{"formula": "LaP₂Pd₂", "sg": "I4/mmm", "xc": "LDA", "remark": "doubtful: it includes the strain energy of another functional's geometry", "energy of formation [eV per atom]": -1.1}
{"formula": "GaRe₃", "sg": "Cmcm", "xc": "r²SCAN", "energy of formation [eV per atom]": 0.1}
{"formula": "LiBiO3", "sg": "R-3", "xc": "SevenNet-0 (machine-learned potential)", "energy of formation [eV per atom]": -1.2}
{"formula": "Al₂C₃Ti₅ MAX phase", "xc": "r²SCAN", "remark": "doubtful: it includes the strain energy of another functional's geometry", "energy of formation [eV per atom]": -0.9}
{"formula": "Mg₃O₅Zn₂", "sg": "R-3m", "xc": "LDA", "remark": "doubtful: it includes the strain energy of another functional's geometry", "energy of formation [eV per atom]": -2.6}
{"formula": "CoNi₂Sn₆", "sg": "I4/mmm", "xc": "SevenNet-0 (machine-learned potential)", "energy of formation [eV per atom]": -0.2}
{"formula": "SrAlSn", "sg": "P63/mmc", "xc": "r²SCAN", "energy of formation [eV per atom]": -0.5}
{"formula": "AsGaInP", "sg": "P3m1", "xc": "r²SCAN", "remark": "doubtful: it includes the strain energy of another functional's geometry", "energy of formation [eV per atom]": -0.4}
{"formula": "Ga2O3", "sg": "Ia-3", "measured": "Ga2O3 (C2/m): formation enthalpy -1080 kJ/mol, or -2.24 eV/atom (298 K)", "xc": "GGA-PBE", "energy of formation [eV per atom]": -1.8}
{"formula": "MoSi₂Ti", "sg": "Pmm2", "xc": "GGA-PBE", "remark": "doubtful: it includes the strain energy of another functional's geometry", "energy of formation [eV per atom]": -0.4}
{"formula": "hexagonal copper(II) selenide", "case": "initialized in the P63/mmc phase", "measured": "formation enthalpy -39.5 kJ/mol, or -0.205 eV/atom (α, 298.15 K, direct synthesis calorimetry)", "xc": "MACE-MPA-0 (machine-learned potential)", "energy of formation [eV per atom]": -0.1}
{"formula": "tantalum diselenide", "sg": "P6₃/mmc", "xc": "vdW-DF-cx", "remark": "doubtful: it includes the strain energy of another functional's geometry", "energy of formation [eV per atom]": -0.8}